Calculated properties

LaHS$_2$ (100) [P2$_1$/m] (15.6 Å thick film) was studied in GAM, where its E$_{vac}$ − E$_{VBM}$ equals 5.78 eV. Within hybrid DFT (HSE06), substitutional Bi on the Te site in cesium gold cadmium telluride (CsAuCdTe$_2$) [C2/m] (1 out of 12) is found to have a calculated largest spacing between adjacent energy levels near the Fermi level of 1.710 eV and a calculated highest occupied to lowest unoccupied eigenvalue gap of 0.000 eV. Within r2SCAN+SOC, substitutional Bi on the Si site in magnesium palladium silicide (Mg$_2$Pd$_3$Si) [R$\bar{3}$m] (1 out of 4) is found to have a D(E) averaged from about 0.4 eV below to about 0.4 eV above E$_F$ of 0.272 states/eV per atom. Ru2Ir2Co5Pt [C2/m] was studied in MACE-MPA-0 (machine-learned potential), where its Hill shear modulus equals 137.6 GPa, its E$_{VRH}$ equals 349.3 GPa, its Poisson's ratio (Voigt–Reuss–Hill average) equals 0.269, its polycrystalline longitudinal elastic wave velocity v$_l$ equals 5.628 km/s, its v$_t$ (polycrystal) equals 3.162 km/s and its Debye characteristic temperature from elastic data equals 445.6 K.